Calculated properties

adsorbed CH3N(CH)NH2 on Ru(0001) by r²SCAN+rVV10//rev-vdW-DF2 (remark: the same calculation in rev-vdW-DF2 missed its lab check) → formation energy (against CH4(g), NH3(g) and H2(g)) 2.38 eV
amorphous HfO2 with 6.7 OH per nm², reaction O-H* + Hf(NMe2)4 → O-Hf(NMe2)3* + HNMe2 (Hf(NMe2)4 = tetrakis(dimethylamido)hafnium) at a full inhibitor layer of butylamine (bound by BuNH2 + OH* → C4H10N* + H2O; 4.2 per nm²), 1.19 nm² cell by HSE06-D3(BJ)//r²SCAN+rVV10 (remark: not checked against measurements; a surface atom is drawn up, over an unknown barrier; an unconfirmed saddle; one patch of a glass that a learned potential made) → transition-state energy (relative to the separated reactants) 1.86 eV, activation barrier (from the adsorbed state) 2.64 eV, shift of the transition-state energy by the inhibitor (inhibited less uninhibited surface, each at its best site) 3.91 eV
amorphous indium zinc oxide (In:Zn = 1:1 in atomic ratio) with interstitial chlorine, at a site where it rests at charge -1 as a chloride ion, with Cl bonded to In at 2.51 Å, Zn at 2.57 Å, Zn at 2.69 Å, Zn at 2.75 Å, Fermi level at the conduction band minimum, against ½Cl2 by HSE06 (relaxed in HSE06) (remark: a learned potential made the glass; not checked against measurements; one site in one model) → formation energy (charge -1) 0.07 eV
InGaZnO4 in the amorphous state, Zn atom (with a share of the trapped electrons; neighbours O at 2.02, 2.05, 2.11 and 2.43 Å; nearest metal In at 2.69 Å; 2.67 Å from the defect) at interstitial H (charge -1; as a hydroxyl; nearest metals Ga at 2.3 Å, Ga at 2.4 Å, Ga at 2.7 Å, Zn at 2.7 Å and Zn at 2.7 Å) by DFT-r2SCAN (remark: such values missed their lab check; a learned potential made the glass; the structure isn't a minimum in HSE06; it may ionize in a larger cell; metals trap two of the electrons, and in HSE06 such forms are almost never as stable as charge +1; includes a lasting rearrangement of the glass) → quadrupole coupling C_Q of ⁶⁷Zn 19.2 MHz, field-gradient asymmetry η 0.50
bare AlN (10-10) substrate, surface N atom (bonded to 3 Al, and to Si of the adsorbate; 0.2 Å above the adsorbate-free surface's top heavy atom) beside reacted SiMe4 (split into C3H9Si (on Al and N) and CH3 (on Al)), coverage 1.08 per nm² by HSE06 ΔSCF on r²SCAN+rVV10 geometries (remark: its lab check passed, but had no case like this; other products may be lower) → core-level N 1s binding energy (from the vacuum level of the adsorbate-free surface, calibrated to one measured line) 401.96 eV, core-level N 1s binding-energy shift (relative to the substrate's own line) 0.84 eV
amorphous In-Ga-Zn-O (In:Ga:Zn = 10:1:1), O atom (bonded to 4 In; 2.96 Å from the defect) at interstitial H (charge +1; as a hydroxyl; nearest metals In at 2.6 Å, In at 2.7 Å, In at 2.7 Å, Ga at 2.9 Å and In at 3.0 Å) by DFT-r2SCAN (remark: such values missed their lab check; a learned potential made the glass) → quadrupole coupling C_Q of ¹⁷O 1.65 MHz, field-gradient asymmetry η 0.84
gas-phase dissociative ionization e⁻ + SiF(NHMe) → Si(NHMe) + F⁺ + 2 e⁻ by B2GP-PLYP-D3(BJ)//ωB97X-D3(BJ) (remark: not checked against measurements) → thermochemical threshold energy at 0 K 23.63 eV
the reaction tmeda* → CH3N(CH2)CH2CH2N(CH3)CH3* + H* on Ni/Si-terminated NiSi(111), tmeda: tetramethylethylenediamine by harmonic transition-state theory on optB88-vdW//rev-vdW-DF2 (remark: the same calculation in rev-vdW-DF2 missed its lab check on barriers) → log10 of the forward rate constant in s⁻¹ (200 °C) 0.2, log10 of the forward rate constant in s⁻¹ (300 °C) 2.6, log10 of the forward rate constant in s⁻¹ (400 °C) 4.4, log10 of the backward rate constant in s⁻¹ (300 °C, per site at unit coverages) -0.8, log10 of the reaction probability per collision from the gas (300 °C) -2.0
reaction Ta(HI)N* → TaN* + HI* on N-terminated ε-TaN(10-11) by harmonic transition-state theory on optB88-vdW//rev-vdW-DF2 (remark: the same calculation in rev-vdW-DF2 missed its lab check on barriers; the saddle is mainly another motion than the bond's breaking; further bonds break past the saddle) → log10 of the forward rate constant in s⁻¹ (200 °C) 8.2, log10 of the forward rate constant in s⁻¹ (300 °C) 9.1, log10 of the forward rate constant in s⁻¹ (400 °C) 9.7, log10 of the backward rate constant in s⁻¹ (300 °C, per site at unit coverages) 6.3
monolayer of MoS2, one impact of a neutral 15 eV Ar atom, incident along the normal, aimed at a point 0.1 Å from the middle of the widest gap between the top atoms, on a line that passes 1.73 Å from S at the top and 1.87 Å from S at the top, slab at 0 K, at the moment of the greatest force on the projectile by RPBE on r²SCAN geometries (remark: not checked against measurements; one trajectory, not a mean) → potential energy (relative to the slab at rest and the projectile far away) 8.90 eV
rs-AlN with 25 cation% Ca and 25 cation% Zr, stress-free, one quasi-random Al24Ca12Zr12N48 cell by DFT-r2SCAN (remark: the same calculation in r2SCAN+rVV10 missed its lab check) → energy relative to the wurtzite phase 125.8 meV per formula unit
gaseous NbO(OMe), name: methoxooxoniobium by ωB97M-V//ωB97X-D3(BJ) → Nb 4d share of the orbital emptied by vertical ionization 80 %, O 2p share of the orbital emptied by vertical ionization 12 %, share of the orbital emptied by vertical ionization that lies outside the free atoms' occupied shells 8 %, root-mean-square radius of the orbital emptied by vertical ionization 1.4 Å
SiCl3 on a tetragonal MoSi2(110) surface terminated by both Mo and Si atoms by r²SCAN+rVV10//rev-vdW-DF2 (remark: the same calculation in rev-vdW-DF2 missed its lab check) → formation energy (against HCl(g), SiH4(g) and H2(g)) -3.94 eV
H + MoF6 → HF + MoF5 (abstraction, gas phase) by r²SCAN-D4//ωB97X-D3(BJ) (remark: the same calculation in ωB97M-V missed its lab check on activation energies) → activation enthalpy at 298 K (from separated reactants, doublet path) 8.8 kJ/mol
Si2N2O in the amorphous state, reaction Si-O + H2O → Si-OH + H-O of one molecule with one Si-O bond, at one 1.64 Å bond picked as typical, with the attacked Si bonded to 1 O and 3 N, and the leaving O to 2 Si at an angle of 114° to the bond by transition-state theory on r²SCAN+rVV10 (remark: not checked against measurements; a learned potential made the glass; other bonds change too; the attacked bond doesn't fully break; no tunnelling or back reaction) → log10 of the rate per bond in s⁻¹ (in equilibrium with the gas at 1 bar, 400 °C) -10.5, log10 of the rate per bond in s⁻¹ (in equilibrium with the gas at 1 bar, 900 °C) -4.0
pseudomorphic Nb/Ir(110), 2 monolayers by r²SCAN+rVV10 → work function 3.82 eV, shortest distance from the first layer to substrate Ir 2.74 Å, Bader charge per atom of the first layer 0.76 e, magnitude of the top layer's Hirshfeld spin moment per atom 0.27 μB, top layer's d-band centre relative to the Fermi level 0.79 eV